Within DFT (LDA), Al_Sn in Nb4Co4Sn3Pb (P-43m) (1 in 6) (remark: doubtful: it includes the strain energy of another functional's geometry) is found to have a substitutional energy of 0.7 eV.
Within WC, the (010) surface of ordered Hf0.5Ti0.5O2 (P21/m) (3.6 Å film) is found to have a VBM depth below vacuum of 7.8 eV.